First-principles data

Crystal & Space group & Case & Theory & E_strained − E_unstrained [meV atom⁻¹] & Average in-plane stress (tensile positive) [GPa] \\
\hline
HfIn3N4 & Pm-3m & +1.6% biaxial strain in the (110) plane & GFN1-xTB (tight binding) & 5.321 & 3.497 \\